DFT results

OFR2 gives BaCu2GeSe4 [I222, orthorhombic] an E_f of -0.73 eV per atom.
PET-MAD-S 1.6 (machine-learned potential) gives TiWB [Cmcm, orthorhombic] an E_f of -0.66 eV per atom.
LAK predicts that Rh2InSn [P4/mmm] has an E_f of -0.38 eV per atom.
mBEEF predicts that Rb2ZrClI5 [I4mm, tetragonal] has an E_f of -1.61 eV per atom.
hybrid DFT (HSE06) gives Li2PbSe2 [P-3m1, trigonal] an E_f of -1.06 eV per atom.
PET-OMAD-S+D3(BJ) (machine-learned potential) gives KRb2InCl6 [R-3, rhombohedral] an E_f of -1.80 eV per atom.
MS0 predicts that B2 VRu [Pm-3m] has an E_f of -0.33 eV per atom.
hybrid DFT (HSE06) gives TiPdGe [P-62m] (remark: doubtful: it includes the strain energy of another functional's geometry) an E_f of -0.80 eV per atom.
PET-MAD-S 1.6 (machine-learned potential) gives K2CdHgSb2 [P-6m2] an E_f of -0.50 eV per atom.
hybrid DFT (HSE06) predicts that SnPb3Se2Te2 [Fmm2, orthorhombic] has an E_f of -0.46 eV per atom.
DFT (r2SCAN) predicts that Ba2Cu2In [Immm] has an E_f of -0.16 eV per atom.
BEEF-vdW predicts that ZrMoN [Pmn21] has an E_f of -0.73 eV per atom.
DFT (r2SCAN) predicts that In4AlN5 [R3m, rhombohedral] has an E_f of -0.31 eV per atom.
DFT (LDA) predicts that PtMnTe4 [P2/m, monoclinic] (remark: not the ground state; doubtful) has an E_f of -0.24 eV per atom.
LAK gives Cu2SiS2Se [Imm2, orthorhombic] (remark: doubtful: it includes the strain energy of another functional's geometry) an E_f of -0.53 eV per atom.
DFT (LDA) predicts that SrAg2S2 [P-3m1, trigonal] has an E_f of -0.98 eV per atom.